Calculated properties

BaNd2ZnO5 [I4/mcm], face: (1 1 2), atoms: as cut / a search for surface states (r2SCAN) (remark: 4f levels left out) / calculated part of the gap that surface states fill: 1.96 eV / calculated reach of filled surface states into the gap: 1.26 eV / calculated reach of empty surface states into the gap: 0.70 eV
Si2BAs [I-42d], (102) slab / DFT-r2SCAN / surface energy: 1.7 J/m2
Hg3BeS4 [Pmn21] / r2SCAN+rVV10 / mean surface energy of the equilibrium shape: 0.44 J/m² / share of the equilibrium shape on its main form of face: 29 % / flatness of the equilibrium shape: 1.04 / formation energy of a 5 nm particle: -0.364 eV per atom
kesterite-type Cu2ZnSiTe4 / HSE06 with spin-orbit coupling / calculated band gap: 1.0 eV; vs measured: Cu2ZnSiTe4 (stannite, I-42m): band gap = 1.47 eV (300 K, direct)